Computed values

[ωB97M-V//ωB97X-D3(BJ)] gas-phase protolysis RhCp(CO)2 + CH3C(O)OH → Rh(CH3C(O)O)(CO)2 + CpH: Eckart tunnelling correction κ for the highest-energy TS at 100 °C = 5, Eckart tunnelling correction κ for the highest-energy TS at 200 °C = 2.6, Eckart tunnelling correction κ for the highest-energy TS at 300 °C = 1.9, Eckart tunnelling correction κ for the highest-energy TS at 400 °C = 1.6
[DD-r2SCAN] monoclinic zirconium(IV) oxide [P2_1/c, #14], O self-interstitial, net magnetization 0 μB (q = 0), 1 μB (q = -1) (remark: a lower electronic state was found; one charge is never the lowest (negative U); the host also self-traps holes; such values missed their lab check): vertical emission energy for radiative hole capture at charge state -1 = 0.17 eV
[LAK on r2SCAN geometries] amorphous In-Ga-O with In:Ga = 3:1, In atom (bonded to 6 O at 2.16 to 2.28 Å), defect-free quenched configuration #5 (remark: such values missed their lab check, which had only other elements; a learned potential made the glass): ¹¹⁵In nuclear quadrupole coupling constant (C_Q) = 91 MHz
[ωB97M-V//ωB97X-D3(BJ)] gas-phase reaction Ru(cyclo[CHCHCHCHN])(EtCp) + Si(NH2)4 → Ru(cyclo[CHCHCHCHN])(NH2) + Si(NH2)3(cyclo[C(CH2CH3)CHCHCHCH]), second reactant: a molecular model of an amino group; surface modeled: silicon nitride (remark: not checked against measurements): heat of reaction ΔH at 298 K = 360.0 kJ/mol, ΔG of reaction at 100 °C and 1 bar = 343.8 kJ/mol, ΔG of reaction at 200 °C and 1 bar = 339.8 kJ/mol, ΔG of reaction at 300 °C and 1 bar = 335.9 kJ/mol, ΔG of reaction at 400 °C and 1 bar = 332.0 kJ/mol
[HSE06 on r2SCAN geometries] amorphous In2O3, H atom (neighbours In at 1.87 Å (which has 5 O); nearest O at 2.53 and 2.64 Å) at an O vacancy with one H 2.6 Å away (charge -1; as H on metal; the missing O was bonded to 4 In; the metals nearest to the vacant site are In at 1.8 Å, In at 2.1 Å, In at 2.3 Å, In at 3.0 Å and In at 3.9 Å) (remark: such values missed their lab check, which had only other elements; a learned potential made the glass; it may ionize in a larger cell; metals trap two of the electrons, and in HSE06 such forms are almost never as stable as charge +1): nuclear quadrupole coupling constant C_Q of ²H = 0.040 MHz, asymmetry η_Q of the quadrupole coupling tensor = 0.21
[DFT (r2SCAN)] F on O's site in amorphous Ga-Zn oxide (Ga:Zn = 2:1) (remark: a learned potential made the glass; not checked against measurements; a lower hop is often missed; one hop doesn't show how mobile it is): site-to-site σ of the lowest single-hop barrier, F moving in charge state +1 = 0.36 eV
[DFT-PBEsol] alpha-cristobalite SiO2 (101) surface carrying 4.9 × 10¹⁴ single silanols/cm², band of the antisymmetric C-H stretch of CH3 bonded to N (the higher in wavenumber of 2 such; 2 modes per cell) at the reacting site before the step O-Hf(C5H5)(NMe2)(OH)* + H2O → O-Hf(C5H5)(OH)2* + HNMe2 (earlier: HfCp(NMe2)3 binds at O-H and loses NMe2 as HNMe2, then H2O replaces the grafted group's NMe2 with OH, releasing HNMe2), cell covering 1.6 square nanometres: bond length averaged over the stretching bonds = 1.104 angstrom
[LAK on r2SCAN geometries] amorphous In-Zn oxide (In:Zn = 1:2), O atom (bonded to 2 In and 1 Zn at 2.02 to 2.20 Å), defect-free, quenched sample 7 (remark: such values missed their lab check; a learned potential made the glass): electric quadrupole coupling constant C_Q of the O-17 nucleus = 3.04 MHz
[RPBE//rev-vdW-DF2] the reaction AlH3(N(CH3)3)* → AlH3* + N(CH3)3* on Al-terminated RuAl(100) precovered with 2.5 (EtCp) per nm², 1.61 nm² cell (remark: the barrier may be too high, as the path starts above the reactants' lowest state; the layer rearranges into a higher form than its reference, and a lower one may exist; the search may have missed a lower arrangement of the layer; any barrier to entering the layer is left out; only an estimate, as no saddle converged): transition-state energy referenced to the vapor-phase reactant = 0.68 eV
[rev-vdW-DF2] reaction Ir(MeCp)(cod)* → Ir(MeCp)* + cod* on Ir(211), cod: 1,5-cyclooctadiene (remark: this method missed its lab check; an adsorbate's ring lies on the surface, and has nearly left its metal; DFT didn't follow the whole path; an earlier saddle may be higher): E_TS − E_IS, with the adsorbed reactant as initial state = 0.78 eV
[hybrid DFT (HSE06)] Cl-for-N substitution in the TiN(001)/a-HfO2/TiN(001) stack, topmost electrode plane facing the oxide at interface 1, 5 Ti ligands, N_s = 8.6×10¹³ cm⁻² (remark: one site in one model; not checked against measurements): E_form (E_F = electrode Fermi level, μ referenced to molecular Cl2 and N2) = 1.58 eV
[PBE0-D3(BJ)//ωB97X-D3(BJ)] RuF5 + SiH(CH3)3 → RuHF4 + SiF(CH3)3 (gas-phase ligand exchange) (remark: not checked against measurements): quartet-path enthalpy barrier at 298 K measured from the separated reactants = -96.8 kJ/mol